DFT results

We ran r2SCAN+rVV10 on ordered Ca₄Sb₂.₅As₀.₅ (space group I4̄) and found that its Sb 5s electron count per atom (filled states) is 1.8, its centre of gravity of the occupied Sb 5s states with respect to the Fermi energy is -8.29 eV, its Sb 5p electron count per atom (filled states) is 4.7, its centre of gravity of the occupied Sb 5p states with respect to the Fermi energy is -1.34 eV, its As 4s electron count per atom (filled states) is 1.8 and its centre of gravity of the occupied As 4s states with respect to the Fermi energy is -9.49 eV.
We ran DFT-r2SCAN on PaPuS₃ (space group Pnma) and found that its S 3p electron count per atom (filled states) is 4.4 and its centre of gravity of the occupied S 3p states with respect to the Fermi energy is -4.20 eV.
We ran DFT-r2SCAN on Ca4Pd3Zn (space group Pmm2) and found that its volume-normalized absorption cross section of a small nanosphere in water (400–700 nm) is 31 μm²/μm³ and its volume-normalized absorption cross section of a small nanosphere in water (700–1350 nm) is 6.7 μm²/μm³.
We ran DFT-r2SCAN on Li₃Rh₄W (space group I4/mmm) and found that its product of resistivity and electron mean free path along the least favourable axis is 16.4 ×10⁻¹⁶ Ω m².
When Au3Sn4As (space group Cmmm) is calculated with DFT-r2SCAN, the modulus of elasticity in shear is 23.2 GPa, the Young's modulus is 63.1 GPa, the Poisson's ratio is 0.36, the theoretical density is 10.2 g/cm^3, the incompressibility K is 75.6 GPa and the universal elastic anisotropy index is 4.0.
When Mn₃O₂₄P₆Sb₂V (space group R3) is calculated with r2SCAN+U, the principal component of the electric field gradient at the vanadium site is -11.4 ×10²¹ V/m², the asymmetry parameter of the electric field gradient at V is 0.00, the magnitude of the V quadrupole coupling constant is 14.3 MHz and the highest NQR transition frequency for V is 3.06 MHz.
We ran DFT-r2SCAN on Sc3RhPt3 (space group R-3) and found that its NN Sc–Pt separation is 2.68 angstrom, its NN Sc–Rh separation is 2.71 angstrom and its Rh–Rh nearest-neighbor distance is 2.78 angstrom.
When Os₂PrSi₂ (space group I4/mmm) is calculated with DFT-r2SCAN, the dip position in the reflection spectrum is 400 nm and the reflectance at the dip is 32 %.